Simulation summary

Within r2SCAN, an O atom (bonded to 3 Ga; 2.83 Å from the defect) at an O vacancy holding one H (charge +1; as H on metal; the missing O was bonded to 3 Ga; nearest metals Ga at 1.9 Å, Ga at 2.0 Å, Ga at 2.1 Å, Ga at 3.0 Å and Ga at 3.5 Å) in amorphous gallium-zinc oxide (5:1 Ga:Zn) (remark: not checked against measurements; a learned potential made the glass; without the cell's charged background, about 0.2 eV higher per unit of positive charge; with the core hole its sign may differ) is found to have an initial-state ΔBE(O 1s) vs. the O mean in the defect-free film of 0.33 eV and an initial-state O 1s core-level binding energy shift relative to the same atom in the defect-free structure of 0.34 eV.